formula, symmetry, method, remark, net magnetic moment μ [μ_B/atom]
Ti3Co4Ge3, "Imm2, No. 44", r²SCAN, -, 0.00
Sc2Pt4InAl, "P4/mmm, No. 123", PBE, -, 0.00
Na2LaIO6, "P2_1, No. 4", PBE, -, 0.00
Cs4Cu2O3, "Cc, No. 9", r²SCAN, -, 0.00
CsNbI4Cl2, "C2, No. 5", HSEsol, -, 0.00
TbRhIn5, "P4/mmm, No. 123", r²SCAN, 4f moments left out, 0.00
RbInS2, "I4/mcm, No. 140", r²SCAN, -, 0.00
CsBi2O5F, "I4_1md, No. 109", r²SCAN, -, 0.00
Li3Mn2CoP3, "P4/nmm, No. 129", r²SCAN, -, 0.07
K2UTcO6, "P-6m2, No. 187", r²SCAN, -, 0.00
Cs2NaAlF6, Fm-3m, r²SCAN, -, 0.00
SrAcCo2O6, "I-4m2, No. 119", r²SCAN, -, 0.50
RbAlSbCl7, "Cc, No. 9", PBE, -, 0.00
Mn2ZrSe4, Cmmm, r²SCAN, -, 0.00
lithium titanosilicate (Li2TiSiO5), "P4/nmm, No. 129", HSE06, -, 0.00
tetragonal RbCrF3 perovskite, -, r²SCAN, -, 0.00
RbMn2As2H, "I4mm, No. 107", r²SCAN, -, 0.00
LiMnPd2O6, "C2/m, No. 12", r²SCAN+U, -, 0.00
Mn2VN4, "Fd-3m, No. 227", r²SCAN, -, 0.99
NaAlSiS4, "I222, No. 23", HSEsol, -, 0.00
bismuth oxyselenide (Bi2O2Se), "I4/mmm, No. 139", vdW-DF-cx, -, 0.00
LaMgBeH7, "Cm, No. 8", r²SCANh, -, 0.00
NaAgTe, F-43m, HSEsol, -, 0.00
Ag2PdCl4, Cmce, HSE06, -, 0.00
MnBO3, "R-3, No. 148", r²SCAN+U+rVV10, -, 0.80
GaNbMoO7, "R3m, No. 160", r²SCAN, -, 0.00
EuAlO2F, P4/mmm, r²SCAN, -, 1.40
AcCuP, "P6_3/mmc, No. 194", r²SCAN, -, 0.16
RbAg3Te2, "C2/m, No. 12", r²SCAN+rVV10, -, 0.00
Ag3Pd3O8, "R-3m, No. 166", r²SCAN, the magnetic order is undecided, 0.04
Ra3AsAt2I, "Pmmm, No. 47", r²SCAN, -, 0.00
CrSnS2Cl, "Pnma, No. 62", PBE, -, 0.60